{"compound": "Rh3Al5", "space_group": "P4mm", "method": "DFT (r2SCAN)", "density [g/cc]": 6.285, "mean NN distance [Å]": 2.601, "unit-cell parameter a [Å]": 2.852, "c [Å]": 14.41, "average Rh-site bond length (12 nearest neighbors) [Å]": 2.698}
{"compound": "Hf3Zr2TiSn2", "space_group": "Fmmm, orthorhombic", "method": "DFT (PBEsol)", "B0 [GPa]": 115}
{"compound": "BAl3N3Sb", "space_group": "P3m1", "method": "TM", "density of states N(E) averaged over approximately EF ± 0.2 eV [states/eV per atom]": 0.158}
{"compound": "IrPdCuAl", "space_group": "F-43m, cubic", "method": "DFT (LDA)", "remark": "without LO-TO splitting", "highest Γ-point phonon frequency [1/cm]": 306}
{"compound": "KRbNa2ZrTe4", "space_group": "P2, monoclinic", "method": "hybrid DFT (HSE06)", "cell volume per atom [Å^3/atom]": 44.2}
{"compound": "InGaO3", "space_group": "Cmc2_1, orthorhombic", "method": "PBEsol+D3(BJ)", "remark": "doubtful: it relaxed to a cell whose proportions differ from the given one's by over 8%", "enthalpy of formation [eV/atom]": -1.74}
{"compound": "CaMg2Ag4", "space_group": "I4/mmm, tetragonal", "method": "r²SCAN+rVV10", "remark": "doubtful", "density of states N(E) averaged over approximately EF ± 0.2 eV [states/eV per atom]": 0.337}
{"compound": "BaPtNiAs2", "space_group": "I-4m2, tetragonal", "method": "DFT (PBEsol)", "density of states N(E) averaged over approximately EF ± 0.2 eV [states/eV per atom]": 0.815}
{"compound": "Na4RaP2", "space_group": "R-3m, rhombohedral", "system": "-1% uniaxial strain along [1-100]", "method": "PET-MAD-S 1.6+D3(BJ) (machine-learned potential)", "remark": "without LO-TO splitting", "highest Γ-point phonon frequency [1/cm]": 265}
{"compound": "V2WSi2", "space_group": "P4/mbm, tetragonal", "method": "HISS", "calculated E_gap [eV]": 0.00}
{"compound": "AgSn2Te3", "space_group": "Immm, orthorhombic", "system": "+3% uniaxial strain along [010], other dimensions held", "method": "AM05", "density of states N(E) averaged over approximately EF ± 0.2 eV [states/eV per atom]": 0.417}
{"compound": "Ba2Y2AsP", "space_group": "Imma, orthorhombic", "method": "DFT (PBEsol)", "enthalpy of formation [eV/atom]": -0.89}
{"compound": "SiGe9", "space_group": "I-4m2, tetragonal", "method": "Tersoff (force field)", "remark": "without LO-TO splitting", "highest Γ-point phonon frequency [1/cm]": 432}
{"compound": "Mg2Pd", "space_group": "P-3m1, trigonal", "method": "DFT (r2SCAN)", "unit-cell parameter a [Å]": 4.580, "c [Å]": 5.729, "density [g/cc]": 4.948, "mean NN distance [Å]": 2.748}
{"compound": "Pt3NbSe2Te6", "space_group": "P3m1", "method": "r²SCAN+rVV10+SOC", "density of states N(E) averaged over approximately EF ± 0.4 eV [states/eV per atom]": 0.542}
{"compound": "Zn3BN3", "space_group": "P4/mmm, tetragonal", "method": "hybrid DFT (HSE06)", "cell volume per atom [Å^3/atom]": 10.4}